Q: What does HSEsol give for GaNaSe<sub>2</sub> in I-42d?
A: The computed band gap is 2.70 eV.

Task: estimate the BLYP result for monoclinic O<sub>2</sub>Zr in P2<sub>1</sub>/c (remark: doubtful).
Answer: hole mass (harmonic mean over directions) 2.721 m_e

Task: estimate the PET-OMat-S+D3(BJ) (machine-learned potential) result for vacancy-ordered double perovskite Cl<sub>6</sub>Cs<sub>2</sub>Hf (biaxial ε<sub>∥</sub> = -1.5%, (110) plane).
Answer: energy relative to the unstrained cell 1.095 meV/atom and mean in-plane stress, positive in tension -0.366 GPa

Q: What does DFT (PBE) give for BaCoGa<sub>2</sub>Pt in P2<sub>1</sub>/c?
A: The largest spin moment on one atom is 0.000 μB.